Simulation summary

SiOCH, modeled as methylated amorphous SiO2 with 2.8 Si-CH3 and 1.4 OH per nm², reaction [C4H12NSi]* + Ru(acac)2(CO)2 → [C4H12NSi]Ru(acac)2(CO)* + CO (Ru(acac)2(CO)2 = bis(acetylacetonato)dicarbonylruthenium) at a full inhibitor layer of bis(dimethylamino)dimethylsilane (bound by SiMe2(NMe2)2 + H* → SiC4H12N* + C2H7N; 0.7 per nm²), 1.45 nm² periodic slab model
functional: HSE06-D3(BJ)//r2SCAN+rVV10
remark: not checked against measurements; one patch of a glass that a learned potential made; the slab may have a lower form
TS energy relative to separated reactants: 1.45 eV
energy barrier with respect to the adsorbed state: 2.35 eV
reaction energy to the adsorbed products, relative to the separated reactants: 0.21 eV
overall energy change of reaction from isolated reactants to isolated products: 0.36 eV